Calculated properties

We ran PBEsol on HSE06 geometries on an aluminum vacancy adjacent to a nitrogen vacancy in aluminium nitride (charge -1, spin 1/2, about Cs symmetry, nucleus: Al with 3 N at 1.84 to 1.85 Å, with the most spin, mean of 2 alike) and found that its ²⁷Al nuclear quadrupole coupling constant (NQCC) is 19.4 MHz and its Voronoi spin population of the atom is 0.240 electrons.
When a native aluminum interstitial in sapphire (aluminum(III) oxide) (charge 0, spin 1/2, about C3 symmetry, nucleus: Al with 3 O at 1.81 Å, part of the defect and with the most spin) is calculated with DD-PBE0 on HSE06 geometries (remark: the state is in doubt), the ²⁷Al nuclear quadrupole coupling constant (NQCC) is 4.82 MHz and the Voronoi spin population of the atom is 0.324 electrons.